DFT results

At the HSE06 level, the complex formed by a hydrogen interstitial and a nitrogen interstitial in m-HfO2 (net spin 1 μB at charge +3 and 0 μB at charge +2, in a metastable form at charge +2) (remark: the pair isn't bound at some charges; such values missed their lab check) shows a structural relaxation energy of the q = +3 state from the atomic positions of the q = +2 state of 1.84 eV, an electron–phonon coupling strength (Huang–Rhys factor) in charge state +3, from the geometry of charge state +2 of 55, an effective vibrational energy ħΩ of the charge +3 state along the +3/+2 configuration coordinate of 30 meV, a structural relaxation energy of the q = +2 state from the atomic positions of the q = +3 state of 2.03 eV, an electron–phonon coupling strength (Huang–Rhys factor) in charge state +2, from the geometry of charge state +3 of 41 and an effective vibrational energy ħΩ of the charge +2 state along the +3/+2 configuration coordinate of 47 meV.
According to r²SCAN on r²SCAN+rVV10 geometries, one CO molecule in densified glassy SiO2 (at one cell's lowest site, centred 2.85 Å from the nearest atom of the undisturbed glass, closest contact C to O 2.77 Å) (remark: not checked against measurements; the glass is a bond-switching model) has a dissolution energy (referenced to the free gas, negative if favorable) of 0.07 eV.
At the LAK on r²SCAN geometries level, an In atom (bonded to 7 O; 3.66 Å from the defect) at an O vacancy holding one H (charge +1; as H on metal; the missing O was bonded to 3 In and 1 Zn; nearest metals In at 1.9 Å, In at 2.2 Å, In at 2.3 Å, Ga at 3.5 Å and Zn at 3.5 Å) in amorphous In-Ga-Zn oxide (In:Ga:Zn = 2:1:1) (remark: such values missed their lab check, which had only other elements; a learned potential made the glass; includes a lasting rearrangement of the glass) shows a ¹¹⁵In quadrupole coupling C_Q (eQV_zz/h) of -102 MHz.
At the r2SCAN level, C54 TiSi2(001) with one adsorbed H atom per cell (157 Å² surface cell, with a the shortest axis and c the longest) (remark: not checked against measurements; the bare face reconstructs in this cell) shows a fraction of reflected electrons with conserved in-plane wavevector of 0.67 and a fraction of electrons reflected into a different band of 0.31.
At the optB88-vdW//r²SCAN+rVV10 level, the reaction C5H7O2* + H2 → Hacac + H* at a full inhibitor layer of acetylacetone (enol) (bound by Hacac + NH2* → C5H7O2* + NH3; 3.4 per nm²) on a-Si3N4 surface bearing 4.3 NH2 groups and 4.3 NH groups per nm² (1.16 nm² cell) (remark: r2SCAN+rVV10 missed its lab check on layers' densities and losses; its edge-sharing tetrahedra may be unusually reactive; one patch of a glass that a learned potential made; the slab has a lower form) shows a reaction energy from the separated reactants to the adsorbed products of 0.23 eV, a reaction energy from the separated reactants to the separated products of 1.07 eV and a by-product desorption energy of 0.84 eV.
According to ωB97M-V//ωB97X-D3(BJ), the gas-phase ion-pair formation e⁻ + TaO(OMe) → Ta(OMe)⁺ + O⁻ + e⁻ (remark: not checked against measurements; spin-contaminated; a ground state's spin is unsure) has an Eth (thermochemical, 0 K) of 13.18 eV.
According to HSE06, the complex formed by an arsenic-for-silicon substitution and a hydrogen interstitial in 4H-SiC (4H polytype, charge +1, spin 1/2, on the quasi-cubic site of Si, about Cs symmetry, nucleus: H with 1 C at 1.13 Å, part of the defect, 3.51 Å from the atom with the most spin) (remark: this charge is never the stable one) has an isotropic hyperfine constant a of the ¹H nucleus of 278 MHz, a ¹H dipolar hyperfine coupling T (A∥ = a_iso + 2T) of 1.98 MHz, an atomic spin population (Voronoi partitioning) of 0.116 electrons, an atomic s spin population ρs (PAW sphere) of 0.068 electrons and an atomic p spin population ρp (PAW sphere) of -0.001 electrons.
At the transition-state theory on r²SCAN+rVV10 with PBEsol's prefactor level, a single Rh adatom at a close-packed step of Ta(110) (remark: this method missed its lab check on barriers; the program warned about an electronic state; the slab's magnetism may be an artefact) shows an on-terrace surface-diffusion hopping rate per path at 25 °C of 30 s⁻¹, an on-terrace surface-diffusion hopping rate per path at 100 °C of 4200 s⁻¹, an on-terrace surface-diffusion hopping rate per path at 250 °C of 1.2e+06 s⁻¹ and an on-terrace surface-diffusion hopping rate per path at 400 °C of 2.8e+07 s⁻¹.
At the RPBE level, sulfur substituting for silicon at the Σ5 (310)[001] symmetric tilt grain boundary in fluorite NiSi2 (one solute atom per 0.92 nm²) (remark: not checked against measurements; the fracture surfaces are metastable; the cut leaves faces that lie above the crystal's plain ones) shows a Rice-Wang change in cleavage work per impurity atom (negative when embrittling), impurity at its minimum-energy site on either cleaved surface of -1.59 eV.
According to r²SCAN+rVV10, H2S adsorbed on bare tetragonal SrTiO3(001), SrO-ended (coverage 0.83 per nm², intact) (remark: the real surface's reconstruction is left out; at best metastable, as a reacted form is lower in r2SCAN+rVV10) has a shortest S(adsorbate)-Sr(surface) bond length of 3.25 Å and a largest change in S-H bond length on adsorption of 0.011 Å.
At the r²SCAN+rVV10 level, rutile TiO2 with 1 Ti replaced by Nd and 1 O by F in a supercell of 8 formula units (lowest arrangement found, stress-free, space group P1) (remark: not checked against measurements; the rutile cell is partly reconstructed) shows an average bond length at the Ti sites of 1.920 Å, a length of the shortest bond to any titanium atom of 1.776 Å, an effective CN of Ti atoms of 5.3, a greatest distance of any Ti atom from its ideal site of 0.53 Å, an average bond length at the Nd sites of 2.340 Å and a length of the shortest bond to any neodymium atom of 2.261 Å.
According to RPBE, non-defect In-O bond near the interface of a-In3GaZn2O8 covered by a-HfO2 (2.3 Å into the amorphous In3GaZn2O8 from interface 1, total charge 0, reaction: among the atoms of In-O + HF, a step that breaks O-H and forms O-H) (remark: one path at one site in one model; not checked against measurements) has a formation energy of the initial state from the neutral site and gas-phase HF of 0.60 eV and a FS energy referenced to the separated reactants, neutral site and gas-phase HF of 0.94 eV.
At the r2SCAN level, a native aluminum interstitial in AlN (in its lowest form at each charge) (remark: not checked against measurements) shows a P_min (q = +3, EF at VBM), lowest principal value of the elastic dipole tensor Pij (P > 0 for expansion) of 3.3 eV, an intermediate principal value of the force dipole tensor (elastic dipole, positive for dilation of the crystal) in the +3 charge state, EF at the valence band top of 5.4 eV and a largest principal value of the elastic dipole tensor in charge state +3 with the Fermi level at the VBM (positive for lattice expansion) of 28.1 eV.
At the transition-state theory on r²SCAN+rVV10 level, the reaction O-H* + MoO2Cl2 → O-MoO2Cl* + HCl (first ligand exchange) on Si(100)-(2×1) with each dimer carrying OH on one atom and H on the other, OH always on the same side of the row (1.18 nm² cell) (remark: this method missed its lab check on barriers) shows a log₁₀ of the rate of crossing the barrier from the gas, per free site, in s⁻¹, at p = 1 Torr and T = 100 °C of 4.0, a log₁₀ of the rate of crossing the barrier from the gas, per free site, in s⁻¹, at p = 1 Torr and T = 200 °C of 3.2, a log₁₀ of the rate of crossing the barrier from the gas, per free site, in s⁻¹, at p = 1 Torr and T = 300 °C of 2.6, a log₁₀ of the rate of crossing the barrier from the gas, per free site, in s⁻¹, at p = 1 Torr and T = 400 °C of 2.3, a log10[k(100 °C)/s⁻¹], starting from the adsorbed state of 5.1 and a log10[k(200 °C)/s⁻¹], starting from the adsorbed state of 6.7.
At the r2SCAN level, an O atom (neighbours Ga at 1.86 Å (which has 4 O), Ga at 1.86 Å (4 O), In at 2.11 Å (4 O); 3.76 Å from the defect) at an O vacancy holding one H (charge 0; as H on metal; the missing O was bonded to 3 In and 1 Zn; nearest metals In at 2.0 Å, In at 2.1 Å, Zn at 2.4 Å, Zn at 3.2 Å and Zn at 3.2 Å) in a-In–Ga–Zn–O with cation ratio In:Ga:Zn = 2:1:3 (remark: a learned potential made the glass; it may ionize in a larger cell; this form is never the stable one in HSE06) shows a s contribution to the local spin moment in the PAW sphere of 0.008 electrons and a p-electron spin moment of the atom within its PAW sphere of 0.045 electrons.
According to HSE06 on r²SCAN geometries, a Ga atom (neighbours O at 1.82, 1.85, 1.89 and 1.90 Å; nearest metal In at 3.02 Å; 4.72 Å from the defect) at an O vacancy (charge +1; the missing O was bonded to 2 In and 1 Zn; nearest metals In at 2.1 Å, Zn at 2.5 Å, In at 2.5 Å, Ga at 3.1 Å and Ga at 3.6 Å) in low-density a-InGaZnO4 (ρ = 4.75 g/cm³) (remark: not checked against measurements; a learned potential made the glass; this method's Ga and In couplings were 30 to 70% too small in two measured radicals; the isotropic part lacks core polarization; this form is never the stable one in HSE06) has an A_iso(⁶⁹Ga) of 50.4 MHz, a smallest-magnitude ⁶⁹Ga A-tensor principal value of 48.1 MHz, an intermediate-magnitude ⁶⁹Ga A-tensor principal component of 48.7 MHz and a ⁶⁹Ga hyperfine coupling Azz (largest-magnitude principal value) of 54.2 MHz.
According to r²SCAN+rVV10, pseudomorphic Nb on single-layer WS2 (3 monolayers) has a work function of 4.35 eV, a minimum first-layer–substrate S distance of 2.47 Å, a Bader charge per atom in the first layer of 0.57 e, an abs(ms) per atom in the topmost layer, Hirshfeld partitioning of 0.30 Bohr magnetons and a surface-layer d-band centre with respect to the Fermi level of 0.95 eV.
At the ωB97M-V//ωB97X-D3(BJ) level, gaseous PdF4 (name: palladium tetrafluoride) shows an anion energy change on optimisation from the neutral molecule's geometry of -0.48 eV.
At the PBEsol level, a single Mo adatom on Ir(111) under 1.5% of biaxial compression (remark: not checked against measurements) shows an Ed (hopping, easiest direction) of 0.536 eV.
According to TASK, near-interface Si_Ga plus H in an a-Al2O3/a-InGa3Zn2O8 stack (2.0 Å into the amorphous InGa3Zn2O8 from interface 1) (remark: one site in one model; the glass itself may hold the carrier; the passivant doesn't stay bonded at the defect; includes a wider rearrangement of the stack; its depth differs with its charge; the same calculation in HSE06 missed its lab check) has an ε(+2/0) − E_VBM, a-InGa3Zn2O8 of 2.14 eV.
According to a collision-limit estimate on CCSD(T)//PBE0-D3(BJ), the gas-phase reaction AlEt3(py) → AlEt3 + pyridine (py: pyridine) (remark: not checked against measurements) has a common logarithm of an upper bound on the high-pressure-limit rate constant in s⁻¹ at 200 °C of 5.8, a common logarithm of an upper bound on the high-pressure-limit rate constant in s⁻¹ at 300 °C of 8.0 and a common logarithm of an upper bound on the high-pressure-limit rate constant in s⁻¹ at 400 °C of 9.5.
At the ωB97M(2)//PBE0-D3(BJ) level, the gas-phase reaction AlMe2(iPr) → AlHMe2 + propene (remark: the same calculation in ωB97M-V missed its lab check) shows an enthalpy of activation at 298 K (one step) of 129.4 kJ mol⁻¹.
At the rev-vdW-DF2//r²SCAN+rVV10 level, the reaction SiMe3(NHSiMe3) → C6H18NSi2* + H* (by C-H scission; SiMe3(NHSiMe3) = hexamethyldisilazane) on pristine Ru(0001) (1.01 nm² cell) (remark: r2SCAN+rVV10 missed its lab check on barriers) shows a transition-state energy relative to the adsorbed state of 0.42 eV and an energy of the transition state with respect to the separated reactants of -0.34 eV.
At the RPBE//rev-vdW-DF2 level, the reaction Al(CH3)2Cl* + TiBr4* → Al(CH3)2BrCl* + TiBr3* on the Al-terminated Al3Ti(110) surface (remark: an adsorbate has partly split; the program warned about an electronic state; only an estimate, as no saddle converged) shows an Ea relative to separately adsorbed reactants of 0.47 eV.
According to HSE06, a nitrogen-for-oxygen substitution in rutile SnO2 (charge +3, spin 1, about C1 symmetry) (remark: such values missed their lab check; this charge is never the stable one; not corrected for spin contamination) has an axial ZFS DSS from the spin-spin interaction alone of 33319 MHz and a magnitude of the spin-spin contribution to the fine-structure parameter E of 451 MHz.
At the HSE06 ΔSCF on r²SCAN geometries level, a random atom in In2O3 in the amorphous state (defect-free) (remark: not checked against measurements; a learned potential made the glass) shows an O 1s binding energy minus its mean over O atoms in the defect-free film, highest of 32 sites of 0.79 eV, a 1-sigma scatter of the oxygen 1s core-electron binding energy shift (ΔCEBE) across 32 sites of 0.35 eV, a mean O 1s binding energy of the 13 sites bound to 3 In minus that of all O atoms in the defect-free film of -0.28 eV and a mean O 1s binding energy of the 19 sites bound to 4 In minus that of all O atoms in the defect-free film of 0.22 eV.
At the transition-state theory on r²SCAN+rVV10 (no better than guessing on published processes) level, the initial uptake of pentakis(dimethylamido)tantalum after the inhibitor acetylacetone (enol) (100 Pa; a layer with a one-molecule gap in each cell wherever it stays) on clean Ru(0001) compared with amorphous SiO2 with an OH density of 4.1 nm⁻² (precursor at 10 Pa) (remark: this method missed its lab check on sticking probabilities; first steps on ideal surfaces, not a film's selectivity; one patch of a glass that a learned potential made; the slab has a lower form; this approach missed its lab check on selectivity) shows a log10 uptake rate on Ru(0001) minus log10 uptake rate on SiO2 at 150 °C of -2.4, a log10 uptake rate on Ru(0001) minus log10 uptake rate on SiO2 at 250 °C of -4.0 and a log10 uptake rate on Ru(0001) minus log10 uptake rate on SiO2 at 350 °C of -5.0.
At the PBE0-D3(BJ) on r²SCAN+rVV10 geometries level, the reaction Si-N + NH3 → Si-NH2 + H-N of one molecule with one Si-N bond in amorphous SiOCN with 11% H (modelled as Si40O40N18C10H14) (at one 1.73 Å bond picked as typical, with the attacked Si bonded to 2 O, 1 N and 1 C, and the leaving N to 3 Si at angles of 116° and 118° to the bond) (remark: the same calculation in r2SCAN+rVV10 missed its lab check on reaction energies; the glass is a bond-switching model; the attacked bond doesn't fully break) shows an energy of reaction from the separated gas molecule and glass, negative when energetically favored of 1.61 eV.
According to transition-state theory on r²SCAN+rVV10, bis(tert-butylimido)bis(dimethylamido)molybdenum adsorbed on a full inhibitor layer of pyridine (bound by pyridine → C5H4N* + ½ H2; 4.6 per nm²), less one molecule per cell, on pristine Mo(110) (1.54 nm² cell, gas at 10 Pa) (remark: not checked against measurements; its electronic state is in doubt; with estimated vibrations) has a log10 θeq of the intact molecule at 250 °C, neglecting reactions of -8.4.
According to r²SCAN+rVV10, the reaction HfCp(NMe2)3 → C11H22HfN3* + H* (by C-H scission; HfCp(NMe2)3 = (cyclopentadienyl)tris(dimethylamido)hafnium) at a full inhibitor layer of methanesulfonic acid (bound by MeSO3H → CH3SO3* + ½ H2; 6.1 per nm²), less one molecule per cell, on pristine W(110) (1.48 nm² cell) (remark: not checked against measurements; a lower path may exist; the inhibitors move aside, over an unknown barrier) has an energy of the transition state with respect to the separated reactants of 1.63 eV, a transition-state energy relative to the adsorbed state of 2.50 eV and a transition-state energy difference between the inhibited and uninhibited surfaces (inhibited − uninhibited, each at its best site) of 4.84 eV.
According to ωB97X-D3(BJ), gaseous tfac (name: the neutral radical of the trifluoroacetylacetonato ligand) has a maximum Hirshfeld spin population on a single O atom of 0.24, a Hirshfeld spin density on the CH group of 0.57 and a Hirshfeld spin density on each fluorine atom of 0.00.
According to ωB97M-V/SMD//B3LYP-D4 with 12 explicit outer waters, the formation of [Ta(C5H7O2)(OH)4] from [TaO(OH)3(H2O)2] and C5H8O2 in aqueous solution with release of 2 H2O (ligand, in any protonation state: acetylacetonate) (remark: not checked against measurements, and ωB97M-V/SMD's mean absolute error on binding constants is 1.8 log units) has a log K at 25 °C of 4.2 and a standard Gibbs free energy of reaction at 25 °C of -23.9 kJ mol⁻¹.